Computed values

We ran GGA-PBEsol on rhombohedral NbMoCN [No. 160] (under 2.5 GPa) and found that its cell volume per atom is 10.5 A^3/atom.
We ran LDA on B2 rhodium aluminide (biaxially strained by -2% in the (111) plane) and found that its cell volume per atom is 12.6 A^3/atom.
When rhombohedral CaB2HfO6 [No. 167] (biaxially strained by -3.6% in the (0001) plane) is calculated with r²SCAN+SOC, the cell volume per atom is 10.9 A^3/atom.
When monoclinic Li3PTeSe3 [No. 8] is calculated with BLYP, the cell volume per atom is 26.4 A^3/atom.
We ran GGA-PBEsol on tetragonal Ru2Cu3 [No. 139] and found that its cell volume per atom is 12.3 A^3/atom.
When SrGeF6 [Fm-3m] (+1.2% biaxial strain in the (111) plane) is calculated with rev-vdW-DF2, the cell volume per atom is 19.2 A^3/atom.
We ran GGA-PBEsol on orthorhombic CsVS3 [No. 20] and found that its cell volume per atom is 24.7 A^3/atom.
When Al2PSb [R3m] is calculated with MACE-MPA-0 (machine-learned potential), the cell volume per atom is 24.8 A^3/atom.
We ran GGA-PBEsol on tetragonal calcium selenate [No. 88] and found that its cell volume per atom is 12.3 A^3/atom.
We ran GGA-PBEsol on monoclinic SrCa2PbTe2Se2 [No. 10] and found that its cell volume per atom is 30.4 A^3/atom.
We ran GGA-PBEsol on Y2CuAgC [P4/mmm] and found that its cell volume per atom is 18.3 A^3/atom.
We ran SCAN+rVV10 on MgPt2Al [I4/mmm] and found that its cell volume per atom is 14.2 A^3/atom.